Simulation summary

formula & symmetry & case & method & calculated E$_{g}$ [eV] \\
\hline
SnAt2 & P63mc & sheet, 1 layer & N12-SX & 2.2 \\
palladium bismuth telluride (Pd$_{7}$BiTe$_{2}$) & I4/mmm & - & HSE06 & 0.0 \\